Simulation summary

According to HSE06 hybrid DFT, Al replacing Hf adjacent to Y replacing Hf in ferroelectric orthorhombic hafnium oxide (charge -1, spin 1/2, about C1 symmetry, nucleus: Hf with 7 O at 2.02 to 2.29 Å, 2.29 Å from the atom with the most spin) (remark: this charge is never the stable one; the electron may be partly the host's own; the isotropic part lacks core polarization) has a ¹⁷⁷Hf Fermi contact hyperfine interaction of -9.63 MHz and a ¹⁷⁷Hf anisotropic hyperfine parameter b (A∥ = a + 2b) of -0.28 MHz.